DFT results

According to HSE, YSc3O8 [Cm] has a mean distance d_avg of the 7 nearest atoms from the Sc site of 2.190 angstrom.